DFT results

DFT-r2SCAN gives intermetallic Ru2Rh2NiAl5 in P4mm an average volume per atom of 13 A^3/atom.
DFT-PBEsol predicts that Sc2Hf2Zr in R-3m has an average volume per atom of 22 A^3/atom.
r2SCAN+rVV10 predicts that VSiSb in P4/nmm has an average volume per atom of 16 A^3/atom.
DFT-r2SCAN gives the calcium iridium oxide CaIr2O6 in P-31m an average volume per atom of 13 A^3/atom.
WC gives Li2SiTeSe2 in Cmc21 an average volume per atom of 25 A^3/atom.
DFT-r2SCAN gives the gadolinium yttrium copper oxide GdY3Cu2O8 in Amm2 an average volume per atom of 12 A^3/atom.
PET-OMat-S (machine-learned potential) gives Ag2Al in P21/m an average volume per atom of 17 A^3/atom.
DFT-r2SCAN predicts that the yttrium indium selenide YInSe3 in P21/m has an average volume per atom of 31 A^3/atom.
DFT-PBEsol predicts that intermetallic RbNa2Au3Bi2 in R-3m has an average volume per atom of 27 A^3/atom.
DFT-r2SCAN gives Ca2LaY in P4mm an average volume per atom of 39 A^3/atom.
DFT-PBEsol gives Sr2AgPdNi7Au in P-6m2 an average volume per atom of 16 A^3/atom.
rVV10 gives ordered Hf0.25Zr0.75S2 in P2/m an average volume per atom of 23 A^3/atom.
rev-vdW-DF2 gives HfZrS3Te in Pm an average volume per atom of 24 A^3/atom.
DFT-PBEsol predicts that intermetallic ScHf2Rh4Zn in R-3m has an average volume per atom of 16 A^3/atom.
DFT-PBEsol predicts that Pd5Sn2 in Ibam has an average volume per atom of 16 A^3/atom.
PET-MAD-S 1.6 (machine-learned potential) gives the iridium platinum germanide IrPtGe2 in P21/m an average volume per atom of 16 A^3/atom.